Calculated properties

r²SCAN predicts that MgZnO$_2$ in space group Pmc2₁ with 1.56% F substitution on the O sublattice, 6.6×10²⁰ cm⁻³ (ordered alloy, periodic array of neutral dopants, site beside 2 Mg and 2 Zn, at the undoped r2SCAN lattice, site symmetry m) (remark: not checked against measurements; another form is close in energy, and other methods may prefer it) has a lattice strain along a if the cell were freed of 0.165 %, a lattice strain along b if the cell were freed of 0.182 %, a lattice strain along c if the cell were freed of 0.199 %, a linear lattice strain per dopant density of 2.75 Å³ and a computed change in the band gap from the dopants' lattice strain alone of -0.018 eV.